According to rev-vdW-DF2, NH2 on the Si-precovered (16.9 atoms nm⁻²), Si-terminated tetragonal MoSi2(112) surface (1.24 nm² cell) (remark: the surface itself rearranges; the layer rearranges into a lower form than its reference) has a minimum bond length from adsorbed-species nitrogen to surface silicon of 1.95 Å.
At the r2SCAN+rVV10 level, atomic N adsorbed on 4H-SiC(000-1), with one H on each top C atom (coverage 1.02 per nm²) (remark: a bond of the surface opens) shows a min. d(N–Si), adsorbate N to surface Si of 1.74 Å and a min. d(N–C), adsorbate N to surface C of 1.39 Å.